DFT results

According to LAK on r2SCAN geometries, an O atom (bonded to 3 In and 1 Ga; 2.54 Å from the defect) at an O vacancy holding one H (charge +1; as H on metal; the missing O was bonded to 3 In; nearest metals In at 2.1 Å, In at 2.2 Å, In at 2.4 Å, In at 3.1 Å and In at 3.2 Å) in amorphous In-Ga-Zn oxide (In:Ga:Zn = 4:2:3) (remark: such values missed their lab check; a learned potential made the glass) has a ¹⁷O quadrupolar coupling constant C_Q of -2.05 MHz.
At the LAK on r2SCAN geometries level, an O atom (bonded to 1 In, 1 Ga and 1 Zn; 2.79 Å from the defect) at an O vacancy holding one H (charge +1; as H on metal; the missing O was bonded to 2 Ga and 2 Zn; nearest metals Ga at 1.8 Å, Ga at 1.9 Å, Zn at 2.6 Å, Zn at 3.3 Å and Zn at 3.6 Å) in underdense amorphous InGaZnO4 of density 5.24 g/cm³ (remark: such values missed their lab check; a learned potential made the glass) shows a ¹⁷O quadrupolar coupling constant C_Q of -5.07 MHz.
At the DFT-r2SCAN level, an O atom (bonded to 2 Ga and 1 Zn at 1.83 to 1.89 Å) in non-crystalline In–Ga–Zn oxide with [In]:[Ga]:[Zn] = 1:3:2 (quenched, defect-free, sample ID 4) (remark: such values missed their lab check; a learned potential made the glass) shows a ¹⁷O quadrupolar coupling constant C_Q of 5.20 MHz and an asymmetry parameter η of the electric field gradient tensor of 0.47.
At the HSE06 on r2SCAN geometries level, an O atom (bonded to 2 In and 1 Zn at 1.97 to 2.13 Å) in amorphous In-Ga-Zn oxide (In:Ga:Zn = 2:1:2) (defect-free, quenched sample 3) (remark: such values missed their lab check; a learned potential made the glass) shows a ¹⁷O quadrupolar coupling constant C_Q of 4.19 MHz.
According to DFT-r2SCAN, an O atom (bonded to 1 Ga and 2 Zn at 1.80 to 1.93 Å) in amorphous Ga-Zn-O with Ga:Zn = 1:1 (quenched, defect-free, sample ID 2) (remark: such values missed their lab check; a learned potential made the glass) has a ¹⁷O quadrupolar coupling constant C_Q of 5.35 MHz and an asymmetry parameter η of the electric field gradient tensor of 0.46.
According to HSE06 on r2SCAN geometries, an O atom (bonded to 2 In and 1 Ga at 1.84 to 2.15 Å) in non-crystalline In–Ga–Zn oxide with [In]:[Ga]:[Zn] = 2:2:1 (quenched, defect-free, sample ID 4) (remark: such values missed their lab check; a learned potential made the glass) has a ¹⁷O quadrupolar coupling constant C_Q of 5.02 MHz.
At the HSE06 on r2SCAN geometries level, an O atom (bonded to 3 In and 1 Ga at 1.85 to 2.49 Å) in amorphous In-Ga-O with In:Ga = 1:1 (quenched, defect-free, sample ID 3) (remark: such values missed their lab check; a learned potential made the glass) shows a ¹⁷O quadrupolar coupling constant C_Q of -3.57 MHz.
According to DFT-r2SCAN, an O atom (bonded to 2 In and 2 Ga; to 1 In and 2 Ga without the defect; 3.54 Å from the defect) at interstitial H (charge -1; as a hydroxyl; nearest metals Ga at 2.3 Å, In at 2.4 Å, Ga at 2.6 Å, Zn at 2.6 Å and In at 2.6 Å) in amorphous In-Ga-Zn oxide (In:Ga:Zn = 1:2:1) (remark: such values missed their lab check; a learned potential made the glass; metals trap two of the electrons, and in HSE06 such forms are almost never as stable as charge +1; includes a lasting rearrangement of the glass) has a ¹⁷O quadrupolar coupling constant C_Q of -3.48 MHz and an asymmetry parameter η of the electric field gradient tensor of 0.46.
At the HSE06 on r2SCAN geometries level, an O atom (bonded to 2 In and 1 Zn; 3.40 Å from the defect) at an O vacancy holding one H (charge +1; as H on metal; the missing O was bonded to 1 In, 1 Ga and 2 Zn; nearest metals Ga at 1.8 Å, Zn at 2.0 Å, In at 2.1 Å, Zn at 2.7 Å and Zn at 3.0 Å) in amorphous In-Ga-Zn oxide (In:Ga:Zn = 5:1:6) (remark: such values missed their lab check; a learned potential made the glass) shows a ¹⁷O quadrupolar coupling constant C_Q of 5.27 MHz.
At the r2SCAN with semicore states level, an O atom (bonded to 1 In, 1 Ga and 1 Zn at 1.82 to 2.03 Å) in non-crystalline In–Ga–Zn oxide with [In]:[Ga]:[Zn] = 1:3:6 (quenched, defect-free, sample ID 4) (remark: such values missed their lab check; a learned potential made the glass) shows a ¹⁷O quadrupolar coupling constant C_Q of 6.23 MHz.
At the DFT-r2SCAN level, an O atom (bonded to 1 In and 3 Zn; 3.40 Å from the defect) at interstitial H (charge +1; as a hydroxyl; nearest metals Zn at 2.4 Å, Zn at 2.6 Å, Zn at 2.6 Å, Zn at 2.6 Å and Zn at 2.7 Å) in amorphous In-Zn-O with In:Zn = 1:2 (remark: such values missed their lab check; a learned potential made the glass; the structure isn't a minimum in HSE06) shows a ¹⁷O quadrupolar coupling constant C_Q of -3.41 MHz and an asymmetry parameter η of the electric field gradient tensor of 0.46.
According to r2SCAN with semicore states, an O atom (bonded to 1 In, 1 Ga and 1 Zn at 1.84 to 2.21 Å) in amorphous In-Ga-Zn oxide (In:Ga:Zn = 3:1:1) (defect-free, quenched sample 3) (remark: such values missed their lab check; a learned potential made the glass) has a ¹⁷O quadrupolar coupling constant C_Q of 4.43 MHz.
At the HSE06 on r2SCAN geometries level, an O atom (bonded to 3 Ga; 2.81 Å from the defect) at interstitial H (charge -1; as H on metal; nearest metals Ga at 1.6 Å, Ga at 1.9 Å, Ga at 2.8 Å, Ga at 2.9 Å and Ga at 2.9 Å) in amorphous Ga2O3 (remark: such values missed their lab check; a learned potential made the glass; usually not the lowest form at this charge) shows a ¹⁷O quadrupolar coupling constant C_Q of 3.45 MHz.
At the DFT-r2SCAN level, an O atom (bonded to 4 In; 3.09 Å from the defect) at interstitial H (charge +1; as a hydroxyl; nearest metals In at 2.6 Å, In at 2.7 Å, In at 2.9 Å, In at 3.0 Å and In at 3.2 Å) in amorphous In-Zn-O with In:Zn = 5:1 (remark: such values missed their lab check; a learned potential made the glass) shows a ¹⁷O quadrupolar coupling constant C_Q of 2.30 MHz and an asymmetry parameter η of the electric field gradient tensor of 0.81.
At the LAK on r2SCAN geometries level, an O atom (bonded to 3 Ga at 1.86 to 1.91 Å) in amorphous In-Ga-O with In:Ga = 1:5 (quenched, defect-free, sample ID 1) (remark: such values missed their lab check; a learned potential made the glass) shows a ¹⁷O quadrupolar coupling constant C_Q of 4.19 MHz.
At the LAK on r2SCAN geometries level, an O atom (bonded to 1 In and 2 Ga; 2.68 Å from the defect) at an O vacancy (charge +2; the missing O was bonded to 1 In and 2 Ga; nearest metals Ga at 2.1 Å, Ga at 2.3 Å, Ga at 2.5 Å, In at 2.9 Å and Ga at 2.9 Å) in non-crystalline In–Ga–Zn oxide with [In]:[Ga]:[Zn] = 1:4:1 (remark: such values missed their lab check; a learned potential made the glass) shows a ¹⁷O quadrupolar coupling constant C_Q of 5.34 MHz.